Simulation summary

r2SCAN+rVV10, at 0 K, by one route predicts that Mg(OH)₂·H₂O (space group P1) has a spontaneous polarization P_s of 19.3 μC/cm².